According to DFT (r2SCAN), VCrGaC (P$\bar{3}$m1, #164) has a DOS within ~0.4 eV of E$_F$ of 0.644 states/eV per atom.
At the PET-OMat-S (machine-learned potential) level, BaSrAg$_4$Al$_2$ (C2/m, #12) (superlattice, 2/2 stacking) shows a formation energy of -0.23 eV atom⁻¹.
According to r2SCAN+D3(BJ), a freestanding sheet of gallium selenide (180°-twisted bilayer with Se directly above non-interfacial Se) has a conduction band minimum below the vacuum level of 3.76 eV.
According to DFT-PBEsol, Ni$_2$PdPtSi$_2$ (P4mm, #99) (superlattice, 1/1 stacking) has a DOS within ~0.4 eV of E$_F$ of 0.201 states/eV per atom.
According to WC, NaSrHgBi (F$\bar{4}$3m, #216) (remark: doubtful: the gap is so narrow that the bands may be inverted) has a m$_e$* of 0.17 m_0.
According to DFT (r2SCAN), Cs$_3$RbSn$_4$Bi$_4$ (Cm, #8) has a mean separation ⟨d⟩ between bismuth and its 3 closest neighbors of 3.020 Å.
According to optB88-vdW, TaSeS (Cm, #8) has a DOS within ~0.4 eV of E$_F$ of 0.483 states/eV per atom.
At the SOGGA level, C15 ZrMn$_2$ (Fd$\bar{3}$m, #227) shows a DOS within ~0.4 eV of E$_F$ of 1.222 states/eV per atom, a spin polarisation in the vicinity of the Fermi level of 27.18 %, a largest on-site spin moment of 0.804 μB, a spin-orbit-induced magnetic anisotropy energy (positive for an easy axis) of 0.000 meV atom⁻¹, a MCA energy density (+ easy axis, − easy plane) of 0.000 MJ/m³ and a local orbital moment on the most magnetic species of -0.008 μB.
At the DFT (r2SCAN) level, Ir2SnGe (Pmma) (1 + 1 superlattice) shows a mean separation ⟨d⟩ between germanium and its 6 closest neighbors of 2.628 Å.
At the hybrid DFT (HSE06) level, ZnGa$_2$Se$_2$S$_2$ (P$\bar{4}$2m, #111) (superlattice, 2/2 stacking) shows a formation energy of -0.79 eV atom⁻¹.
According to DFT-PBEsol, Ba$_3$PtAu$_8$ (R$\bar{3}$m, #166) has a formation energy of -0.52 eV atom⁻¹.
At the DFT (r2SCAN) level, LiCu3 (I4/mmm) shows a theoretical density of 7.096 g/cm³, an average distance from each atom to its closest neighbor of 2.529 Å, a cell parameter a of 3.577 Å, a c lattice constant of 7.227 Å and a mean separation ⟨d⟩ between lithium and its 12 closest neighbors of 2.538 Å.
At the DFT (r2SCAN) level, Fe$_2$CoPt$_2$Ni (P4mm, #99) shows a volume of 12.9 Å³ per atom.
According to hybrid DFT (HSE06), Sr$_4$CuAuBi$_2$ (P4/nmm, #129) (superlattice, 2/2 stacking) has a formation energy of -0.74 eV atom⁻¹.
According to rev-vdW-DF2, PbSnTeSe (Cm, #8) has a volume of 30.8 Å³ per atom.
At the DFT-PBEsol level, Ti$_2$W$_4$MnCo (P2$_1$/m, #11) (superlattice, 2/2 stacking) shows a formation energy of -0.09 eV atom⁻¹.
According to DFT-PBEsol, CrWMn$_2$O$_8$ (Amm2, #38) (superlattice, 1/1 stacking) has a net spin moment of 0.83 μ_B/atom.
At the hybrid DFT (HSE06) level, MgAl$_2$Se$_4$ (P$\bar{4}$2m, #111) shows a volume of 25.3 Å³ per atom.
According to PET-OMat-S (machine-learned potential), TaIr$_2$Co (Ama2, #40) has a formation energy of -0.52 eV atom⁻¹.
According to DFT (r2SCAN), VNiGe (P-6m2) has a cell parameter a of 4.008 Å, a c lattice constant of 2.728 Å, a theoretical density of 7.975 g/cm³, an average distance from each atom to its closest neighbor of 2.438 Å and a mean separation ⟨d⟩ between vanadium and its 14 closest neighbors of 2.692 Å.
According to HSE06+D3(BJ), 2H-niobium disulfide (P6$_3$/mmc, #194) has a DOS within ~0.4 eV of E$_F$ of 0.593 states/eV per atom.
According to DFT-PBEsol, InBAl$_4$P$_2$Sb$_4$ (Pmm2, #25) (superlattice, 2/2 stacking) has a computed energy band gap of 0.00 eV.
At the DFT (r2SCAN) level, TiCo$_2$Pt (P4/mmm, #123) (remark: doubtful) shows a formation energy of -0.52 eV atom⁻¹.
According to DFT (LDA), Hf$_2$ZrN (Cmmm, #65) has a volume of 16.7 Å³ per atom.
At the PET-MAD-S 1.6+D3(BJ) (machine-learned potential) level, Ca$_2$CdZnSe$_4$ (Pmm2, #25) shows a K$_0$ of 45 GPa.
According to PET-OMat-S (machine-learned potential), Mo3Mg (Pm-3n) has a volume of 15.9 Å³ per atom.
At the OFR2 level, UCo$_4$Sn (F$\bar{4}$3m, #216) shows a volume of 13.4 Å³ per atom.
According to MACE-MPA-0 (machine-learned potential), La$_2$ZrTiSiGe (P222, #16) (superlattice, 2/2 stacking) has a volume of 23.7 Å³ per atom.
At the PET-MAD-S 1.6 (machine-learned potential) level, Ba$_2$AlGaSn$_2$H$_2$ (P3m1, #156) (superlattice, 1/1 stacking) shows a K$_0$ of 42 GPa.
According to PET-OMAD-S (machine-learned potential), Y2CdAg (Fm-3m) has a formation energy of -0.35 eV atom⁻¹.
According to PET-OMat-S+D3(BJ) (machine-learned potential), GeSeS (P-4m2) (2 + 2 superlattice) has a K$_0$ of 41 GPa.
At the PET-OMAD-S (machine-learned potential) level, Hf2Zr2C2SeS (P-6m2) (3 + 3 superlattice) shows a formation energy of -1.39 eV atom⁻¹.